Computed values

Calculations on Zr2TaVNb12 (Imm2) with r2SCAN+SOC (remark: doubtful: it includes the strain energy of another functional's geometry) yield an energy of mixing from ZrTaNb6 and ZrVNb6 in the Amm2 structure of -0.660 meV/atom.